Computed values

Ni4Sc3Sb4 in I-42m by PBE => calculated density 6.35 g/cm³, energy relative to competing phases 152 meV atom⁻¹, energy of cohesion 4.47 eV atom⁻¹, density of states at the Fermi energy 0.86 per eV per atom
La2NTeF in Cmme by r2SCANh => calculated electronic band gap 2.87 eV